Simulation summary

With SevenNet-l3i5 (machine-learned potential), we obtain for monoclinic AgCo4Ni3 [C2/m] a volume of 11.8 Å³ per atom.
Calculations on rhombohedral ordered Sn0.2Ge0.8S0.2Se0.8 [R3m] with rev-vdW-DF2 yield a volume of 23.4 Å³ per atom.
Calculations on In2B3P2Sb3 [R3m] with r2SCAN yield a volume of 21.4 Å³ per atom.
With r2SCAN, we obtain for cubic Ba2CeSnO6 [Fm-3m] a volume of 15.8 Å³ per atom.